Calculated properties

When the reaction BH2* → BH* + H* (decomposition of an adsorbed fragment; the group's H moves to a surface C atom that is two bonds from its site) at two neighbouring atoms of a step's edge (C-BH2 and bare C) on stepped 4H-SiC(0001) surface with bilayer steps, H-terminated except at the reaction site (2.62 nm² surface cell) is calculated with ωB97M-V//r²SCAN+rVV10 with a CCSD(T) cluster correction (remark: not checked against measurements; other bonds change too), the Δ$_r$E is -0.63 eV.
We ran r²SCAN+rVV10 on the removal of one surface atom as SiCl4(g) on siloxane-bridged (0001) surface of α-quartz SiO$_2$, initially bare, after substitution of 2 Cl for each of 2.8 O atoms per nm² (1.44 nm² surface cell) (remark: not checked against measurements; a rebuilt layer, which a real surface needn't reach; an upper bound) and found that its removal energy at the easiest site found, with any ligands taken from the surface is 0.93 eV.
We ran GGA-PBEsol on Ca-Zr co-doped wurtzite AlN with 8.33% Ca and 8.33% Zr on the cation sites ((0001) film, ε$_{xx}$ = ε$_{yy}$ = -1%, single SQS cell (Al$_{40}$Ca$_4$Zr$_4$N$_{48}$)) (remark: the same calculation in r2SCAN+rVV10 missed its lab check) and found that its in-plane optical dielectric constant (perpendicular to c) is 5.10 and its ε$_∞$,∥ is 5.37.
We ran HISS on an interstitial H atom adjacent to an interstitial H atom in monoclinic hafnium dioxide (space group #14) (M$_{tot}$ = 1 μ_B at q = -1, M$_{tot}$ = 0 μ_B at q = -2, metastable state at q = -2) (remark: one charge is never the lowest (negative U); the pair isn't bound at some charges; one vibration describes it poorly; such barriers missed their lab check, and real ones can be far lower) and found that its ΔE$_b$ for electron capture, q = -1 (classical, from potential energy curves along the configuration coordinate) is 0.05 eV and its E$_b$ (Marcus), electron capture, q = -1 is 0.02 eV.
We ran transition-state theory on r²SCAN+rVV10 on the reaction AlMe2(OiPr) → AlC4H10O* + CH3* (AlMe2(OiPr) = isopropoxodimethylaluminium) at a full inhibitor layer of acetylacetone (enol) (bound by Hacac → C5H7O2* + ½ H2; 2.7 per nm²), less one molecule per cell, on bare W(110) (1.48 nm² cell, gas at 10 Pa) (remark: not checked against measurements; from a constrained structure, not a true saddle; the product can fall back, so it assumes a further step that takes 1 s; with estimated vibrations) and found that its log10 of the site-normalized net reaction rate in s⁻¹ at 150 °C, with competing channels neglected is 4.1, its log10 of the site-normalized net reaction rate in s⁻¹ at 250 °C, with competing channels neglected is 3.5 and its log10 of the site-normalized net reaction rate in s⁻¹ at 350 °C, with competing channels neglected is 3.0.
We ran ωB97X-D3(BJ) on the gas-phase reaction CH3C(O)OH + cyclo[OSiH2OSiH2] → CH3C(O)OSiH2OSiH2OH (second reactant: a molecular model of a siloxane ring of two Si; surface modeled: silica) and found that its molar reaction entropy Δ$_r$S at T = 298 K and p = 1 bar is -139.0 J/(mol K) and its change in zero-point energy on reaction is 3.6 kJ/mol.
When the gas-phase DEA reaction C$_3$F$_6$ + e⁻ → CF$_3$CCF$_2$ + F⁻ (parent molecule: hexafluoropropene) is calculated with PBE0-D3(BJ)//ωB97X-D3(BJ) (remark: not checked against measurements), the thermochemical onset at 0 K is 1.79 eV.
We ran LC-ωPBE-D3(BJ)/SMD//B3LYP-D4 on the aqueous cleavage of the Si-O bond of Si(OH)2-O in the ring Si(OH)2O(SiH2O)3 (a cluster model of SiO2) by water (helped by H3PO4) (3 additional explicit H₂O, etchant at 1 mol L⁻¹, associative reaction path) (remark: this method missed its lab check) and found that its Gibbs free energy of activation ΔG‡ at 25 °C for the greatest climb from the reactants or any previously reached minimum is 93.3 kJ/mol and its log10 of the Eyring rate constant per bond (s⁻¹) at 25 °C and 1 M etchant is -3.6.
When the reaction OH* + BuNH2 → C4H10N* + H2O (BuNH2 = butylamine) on amorphous Al$_2$O$_3$ film surface with an areal OH density of 7.2/nm² (1.11 nm² supercell) is calculated with ωB97M-V//r²SCAN+rVV10 (remark: not checked against measurements; one patch of a glass that a learned potential made; the slab has a lower form), the reaction energy from the separated reactants to the adsorbed products is -0.30 eV, the reaction energy from the separated reactants to the separated products is 0.41 eV, the ΔE, separated reactants → separated products, annealed surface is 0.23 eV and the desorption energy E$_{des}$ of the gas-phase product is 0.71 eV.
When the reaction Cl* + H* → HCl(g) (recombinative desorption) at the two atoms of one dimer (C-Cl and C-H) on otherwise H-covered diamond(001)-2×1 (1.01 nm² surface cell) is calculated with r²SCAN+rVV10, the ΔZPE of reaction (to separated products) is -0.19 eV.
When interstitial Fe in beta-MoSi2 (space group P6222) is calculated with HSE06 hybrid DFT (remark: an unsure finite-size correction; a lower state may be missing; this method missed its lab check on levels), the zero-phonon line (ZPL) for electron capture at q = -1 is 0.32 eV, the relaxation energy for electron capture in charge state -1 is 0.14 eV, the mean energy of the phonons coupled to electron capture by a center of charge -1 is 52 meV, the Huang–Rhys factor (lower bound) for electron capture in the -1 charge state is 2.8 and the classical nonradiative multiphonon (NMP) barrier for electron capture in charge state -1 is 0.05 eV.
When Cl on O's site in amorphous In-Ga-Zn oxide (In:Ga:Zn = 1:2:1) (at an O site originally bonded to Ga at 1.86 Å, In at 2.06 Å, In at 2.16 Å, Fermi level at the conduction band minimum, against ½Cl2 and ½O2) is calculated with HISS (remark: a learned potential made the glass; not checked against measurements; one site in one model; may include the glass's own relaxation), the formation energy of the defect in the +1 charge state is 2.45 eV.